First-principles data

crystal	space group	system	method	result
CuNbO3	C2/m	self-trapped hole	DFT-r2SCAN	trapping energy 0.29 eV; energy level above the valence band maximum 0.61 eV; structural distortion energy ΔE_dist 0.32 eV
C10H8Dy2N4O14S	No. 15	nitrogen vacancy defect, site 8f at 0.11 0.29 0.11	r2SCAN+rVV10 with HSE06 band edges	no. of unpaired electrons for defect charge +1 0.00; no. of unpaired electrons for defect charge 0 1; no. of unpaired electrons for defect charge -1 0.00